1. pristine W(110), surface W atom (bonded to 10 W, and to O of the adsorbate; 0.1 Å above the adsorbate-free surface's top heavy atom) beside intact adsorbed BuOH, surface coverage 0.88 nm⁻²: RPBE ΔSCF on r2SCAN+rVV10 geometries (remark: its lab check passed, but had no case like this) core-level W 4f7/2 binding energy (from the Fermi level, calibrated to one measured line) 31.42 eV, core-level W 4f7/2 binding-energy shift (relative to the substrate's own line) 0.03 eV